Calculated properties

In₂VO₄(PO₄) (Amm2, #38) | r²SCAN | mean atomic volume: 12.8 Å³/atom
CsNb₂Ge₂As₂ (I4/mmm, #139) | r²SCAN+rVV10 | magnetization M: 0.00 μ_B/atom
nickel platinum boride Ni₂Pt₂B (P6₃/mmc, #194) | r²SCAN (remark: the magnetic order is undecided) | magnetization M: 0.07 μ_B/atom
BeSiSb₂ (I4̄2d, #122) | r²SCAN | formation energy: 0.03 eV per atom
Na2Ba3Sr3Ca2B6N12 (P-1) | HSE06 | magnetization M: 0.00 μ_B/atom
iron molybdenum oxide Fe₂Mo₃O₁₂ (R3̄c, #167) | r²SCAN+U | ρ_calc: 3.27 g/cc | E_compound − E_competing phases: -10 meV/atom
zinc platinum oxide Zn₂PtO₄ (Cm, #8) | BEEF-vdW | ρ_calc: 7.85 g/cc | E_compound − E_competing phases: 11 meV/atom
LaMgSiPS6 (R3) | r²SCAN | K0: 18 GPa
(100)-oriented Sr₂BN₂F surface (Pnma, #62) | r²SCAN | γ_surf: 0.92 J/m²
(011̄1)-oriented SbTe₂ surface (P3̄m1, #164) | r²SCAN+D4 | work function φ: 4.76 eV
Cs₂NdDySe₂S₂ (Pm, #6) | r²SCAN+rVV10 | mean atomic volume: 31.3 Å³/atom
Nd₃As₃Se₂ (C2/m, #12) | r²SCAN+rVV10 | ρ_calc: 6.63 g/cc | DOS at EF: 0.108 per eV per atom
Co9Ge (P21/m) | r²SCAN | magnetization M: 1.54 μ_B/atom
Ba5Ta2O9I2 (P63/mmc) | r²SCAN | mean atomic volume: 23.3 Å³/atom
Al₇BN₈ (Cm, #8) | r²SCAN+rVV10 | ρ_calc: 3.31 g/cc | E_compound − E_competing phases: 131 meV/atom | cohesive energy: 5.94 eV per atom
NaTl2Cd(PO4)3 (C2/c) | r²SCAN+rVV10 | formation energy: -1.98 eV per atom